First-principles data

[N12-SX] cadmium hafnium tin oxide (Cd4Hf3SnO12) (space group No. 2), +3% strain applied along the [001] axis: photon energy at which the absorption coefficient reaches 10 μm⁻¹ = 4.946 eV, power reflection coefficient at 589 nm = 11.84 %, n at 589 nm = 2.049, extinction coefficient k at 589 nm = 0.000, n at 193 nm = 2.504, extinction coefficient k at 193 nm = 0.459
[DD-RSH-CAM] Y2ZnSnO6 (space group C2/m), at 7.5 GPa: photon energy at which the absorption coefficient reaches 10 μm⁻¹ = 7.584 eV, power reflection coefficient at 589 nm = 9.389 %, n at 589 nm = 1.884, extinction coefficient k at 589 nm = 0.000, n at 193 nm = 2.177, extinction coefficient k at 193 nm = 0.003
[r2SCAN meta-GGA] CuLiMgGeSTe3 (space group No. 1): photon energy at which the absorption coefficient reaches 10 μm⁻¹ = 1.525 eV, power reflection coefficient at 589 nm = 24.21 %, n at 589 nm = 2.637, extinction coefficient k at 589 nm = 0.831, n at 193 nm = 1.881, extinction coefficient k at 193 nm = 2.070
[HSE06 hybrid DFT] Hg2BiSbO6 (space group R-3): photon energy at which the absorption coefficient reaches 10 μm⁻¹ = 3.069 eV, power reflection coefficient at 589 nm = 18.02 %, n at 589 nm = 2.475, extinction coefficient k at 589 nm = 0.000, n at 193 nm = 2.052, extinction coefficient k at 193 nm = 1.055
[r2SCAN meta-GGA] reidite (ZrSiO4) (space group I41/a), at 16 GPa: photon energy at which the absorption coefficient reaches 10 μm⁻¹ = 5.188 eV, power reflection coefficient at 589 nm = 12.02 %, n at 589 nm = 2.061, extinction coefficient k at 589 nm = 0.000, n at 193 nm = 2.618, extinction coefficient k at 193 nm = 0.206 [experiment: ZrSiO4 (zircon, I41/amd) at ambient pressure: refractive index 1.952 (single crystal, at 589 nm, mean of principal indices)]
[rev-vdW-DF2] molybdenum diselenide (space group No. 187), under 1.5 GPa: photon energy at which the absorption coefficient reaches 10 μm⁻¹ = 1.722 eV, power reflection coefficient at 589 nm = 46.84 %, n at 589 nm = 4.913, extinction coefficient k at 589 nm = 1.417, n at 193 nm = 1.136, extinction coefficient k at 193 nm = 1.956 [experiment: MoSe2 (2H, P63/mmc) at ambient pressure: refractive index 4.83 (at 750 nm, Kramers-Kronig reflectivity)]
[r2SCAN-L] P4Se2S3 (space group No. 15): photon energy at which the absorption coefficient reaches 10 μm⁻¹ = 1.586 eV, power reflection coefficient at 589 nm = 33.04 %, n at 589 nm = 3.410, n at 193 nm = 2.118, extinction coefficient k at 193 nm = 1.537
[rev-vdW-DF2] Mg2Ge5ZnO8 (space group No. 99), under 0.5 GPa: photon energy at which the absorption coefficient reaches 10 μm⁻¹ = 2.752 eV, power reflection coefficient at 589 nm = 22.77 %, n at 589 nm = 2.805, extinction coefficient k at 589 nm = 0.224, n at 193 nm = 1.922, extinction coefficient k at 193 nm = 1.453
[DD-RSH-CAM] cesium rubidium potassium chloride (CsRbK2Cl4) (space group No. 10): photon energy at which the absorption coefficient reaches 10 μm⁻¹ = 9.156 eV, power reflection coefficient at 589 nm = 3.742 %, n at 589 nm = 1.480, extinction coefficient k at 589 nm = 0.000, n at 193 nm = 1.580, extinction coefficient k at 193 nm = 0.000
[evGW@r2SCAN] Mg4SSe2Te (space group No. 5): photon energy at which the absorption coefficient reaches 10 μm⁻¹ = 5.341 eV, power reflection coefficient at 589 nm = 12.24 %, n at 589 nm = 2.076, extinction coefficient k at 589 nm = 0.000, n at 193 nm = 3.124, extinction coefficient k at 193 nm = 1.076
[r2SCAN meta-GGA] zinc nitride (ZnN6) (space group No. 5), under 4 GPa: photon energy at which the absorption coefficient reaches 10 μm⁻¹ = 3.948 eV, power reflection coefficient at 589 nm = 14.01 %, n at 589 nm = 2.196, extinction coefficient k at 589 nm = 0.000, n at 193 nm = 1.532, extinction coefficient k at 193 nm = 2.510
[HSE06 hybrid DFT] AuCa2O2I (space group No. 166), (10-10) in-plane biaxial strain of +1.5%: photon energy at which the absorption coefficient reaches 10 μm⁻¹ = 4.012 eV, power reflection coefficient at 589 nm = 13.40 %, n at 589 nm = 2.155, extinction coefficient k at 589 nm = 0.000, n at 193 nm = 2.304, extinction coefficient k at 193 nm = 1.063
[HSE12] scandium aluminum niobium oxide (Sc2AlNbO7) (space group No. 12), C2/m configuration, 0% heteroatomic pairs: photon energy at which the absorption coefficient reaches 10 μm⁻¹ = 6.070 eV, power reflection coefficient at 589 nm = 9.601 %, n at 589 nm = 1.898, extinction coefficient k at 589 nm = 0.000, n at 193 nm = 2.455, extinction coefficient k at 193 nm = 0.312
[evGW@r2SCAN] barium zinc selenide (Ba3ZnSe4) (space group No. 167), +1.6% strain applied along the [0001] axis: photon energy at which the absorption coefficient reaches 10 μm⁻¹ = 3.934 eV, power reflection coefficient at 589 nm = 15.15 %, n at 589 nm = 2.274, extinction coefficient k at 589 nm = 0.000, n at 193 nm = 2.800, extinction coefficient k at 193 nm = 1.478
[GW (G0W0@HSE06)] ZrBa2GeO6 (space group No. 123): photon energy at which the absorption coefficient reaches 10 μm⁻¹ = 6.564 eV, power reflection coefficient at 589 nm = 10.97 %, n at 589 nm = 1.991, extinction coefficient k at 589 nm = 0.000, n at 193 nm = 2.536, extinction coefficient k at 193 nm = 0.100
[r2SCAN meta-GGA] sodium tantalum niobium nitride (Na4TaNb3N8) (space group No. 81): photon energy at which the absorption coefficient reaches 10 μm⁻¹ = 3.137 eV, power reflection coefficient at 589 nm = 21.22 %, n at 589 nm = 2.708, extinction coefficient k at 589 nm = 0.000, n at 193 nm = 2.226, extinction coefficient k at 193 nm = 1.629
[r2SCAN meta-GGA] tantalum cobalt silicide (TaCoSi) (space group No. 216): photon energy at which the absorption coefficient reaches 10 μm⁻¹ = 2.080 eV, power reflection coefficient at 589 nm = 49.56 %, n at 589 nm = 5.710, extinction coefficient k at 193 nm = 2.635
[HSE06 hybrid DFT] PbSrPCl (space group No. 25): photon energy at which the absorption coefficient reaches 10 μm⁻¹ = 2.281 eV, power reflection coefficient at 589 nm = 25.90 %, n at 589 nm = 3.059, extinction coefficient k at 589 nm = 0.191, n at 193 nm = 1.253, extinction coefficient k at 193 nm = 1.310
[MN15-L] silver phosphide (Ag3P11) (space group No. 8), (100) in-plane biaxial strain of +2%: photon energy at which the absorption coefficient reaches 10 μm⁻¹ = 2.180 eV, power reflection coefficient at 589 nm = 34.30 %, n at 589 nm = 3.782, extinction coefficient k at 589 nm = 0.398, n at 193 nm = 1.944, extinction coefficient k at 193 nm = 2.142
[DFT (PBEsol)] Nb2Os3Sn2 (space group R3m): photon energy at which the absorption coefficient reaches 10 μm⁻¹ = 1.198 eV, power reflection coefficient at 589 nm = 56.67 %, n at 589 nm = 5.765, extinction coefficient k at 589 nm = 2.731, n at 193 nm = 1.554, extinction coefficient k at 193 nm = 2.466
[HSE06 hybrid DFT] barium gallium oxide (Ba2Ga2O5) (space group No. 74): photon energy at which the absorption coefficient reaches 10 μm⁻¹ = 4.602 eV, power reflection coefficient at 589 nm = 11.50 %, n at 589 nm = 2.026, extinction coefficient k at 589 nm = 0.000, n at 193 nm = 2.271, extinction coefficient k at 193 nm = 0.441
[TASK] barium strontium oxide (BaSrO4) (space group No. 12), under 16 GPa: photon energy at which the absorption coefficient reaches 10 μm⁻¹ = 8.127 eV, power reflection coefficient at 589 nm = 8.475 %, n at 589 nm = 1.821, extinction coefficient k at 589 nm = 0.000, n at 193 nm = 2.027, extinction coefficient k at 193 nm = 0.017
[DFT (PBEsol)] LiNbO3-type zinc metagermanate: photon energy at which the absorption coefficient reaches 10 μm⁻¹ = 3.485 eV, power reflection coefficient at 589 nm = 15.92 %, n at 589 nm = 2.328, extinction coefficient k at 589 nm = 0.018, n at 193 nm = 2.301, extinction coefficient k at 193 nm = 0.701
[r2SCAN meta-GGA] silicon (space group No. 96): photon energy at which the absorption coefficient reaches 10 μm⁻¹ = 2.076 eV, power reflection coefficient at 589 nm = 53.03 %, n at 589 nm = 6.308, extinction coefficient k at 589 nm = 0.555, n at 193 nm = 0.923, extinction coefficient k at 193 nm = 2.784 [experiment: Si (Fd-3m): refractive index 3.5 (at 1300 nm)]
[mBJ] intermetallic Be8CoIrAl2 (space group No. 115), under 6 GPa: photon energy at which the absorption coefficient reaches 10 μm⁻¹ = 1.127 eV, power reflection coefficient at 589 nm = 49.67 %, n at 589 nm = 4.707, extinction coefficient k at 589 nm = 2.200, n at 193 nm = 2.070, extinction coefficient k at 193 nm = 2.607
[GW (G0W0@PBEsol)] LiAgAl2Sn2Se8 (space group Imm2), +1.5% uniaxial strain along [001]: photon energy at which the absorption coefficient reaches 10 μm⁻¹ = 2.695 eV, power reflection coefficient at 589 nm = 24.55 %, n at 589 nm = 2.917, extinction coefficient k at 589 nm = 0.351, n at 193 nm = 2.092, extinction coefficient k at 193 nm = 2.297
[r2SCAN meta-GGA] GeGaF5 (space group No. 15), lattice parameters set to SnGaF5 values: photon energy at which the absorption coefficient reaches 10 μm⁻¹ = 5.030 eV, power reflection coefficient at 589 nm = 5.635 %, n at 589 nm = 1.623, extinction coefficient k at 589 nm = 0.000, n at 193 nm = 1.676, extinction coefficient k at 193 nm = 0.271
[HSE06 hybrid DFT] ZrSnSi2O8 (space group I-4), +1.5% biaxial strain in the (001) plane: photon energy at which the absorption coefficient reaches 10 μm⁻¹ = 5.257 eV, power reflection coefficient at 589 nm = 10.63 %, n at 589 nm = 1.967, extinction coefficient k at 589 nm = 0.000, n at 193 nm = 2.268, extinction coefficient k at 193 nm = 0.388
[r2SCAN meta-GGA] LiAgBa2Te2F2 (space group No. 115), sheared by +2.25% between the [001] and [100] axes: photon energy at which the absorption coefficient reaches 10 μm⁻¹ = 3.246 eV, power reflection coefficient at 589 nm = 18.84 %, n at 589 nm = 2.534, extinction coefficient k at 589 nm = 0.000, n at 193 nm = 1.337, extinction coefficient k at 193 nm = 1.546
[r2SCAN meta-GGA] PbAl2HfO6 (space group Amm2): photon energy at which the absorption coefficient reaches 10 μm⁻¹ = 4.874 eV, power reflection coefficient at 589 nm = 13.63 %, n at 589 nm = 2.170, extinction coefficient k at 589 nm = 0.000, n at 193 nm = 2.391, extinction coefficient k at 193 nm = 0.966
[r2SCANh] ytterbium(II) iodide (space group No. 58), sheared by +5.4% between the [001] and [100] axes: photon energy at which the absorption coefficient reaches 10 μm⁻¹ = 5.606 eV, power reflection coefficient at 589 nm = 10.62 %, n at 589 nm = 1.967, extinction coefficient k at 589 nm = 0.000, n at 193 nm = 2.686, extinction coefficient k at 193 nm = 1.061
[B3LYP] rubidium cesium yttrium fluoride (Rb2CsYF6) (space group No. 225): photon energy at which the absorption coefficient reaches 10 μm⁻¹ = 9.252 eV, power reflection coefficient at 589 nm = 2.770 %, n at 589 nm = 1.399, extinction coefficient k at 589 nm = 0.000, n at 193 nm = 1.481, extinction coefficient k at 193 nm = 0.000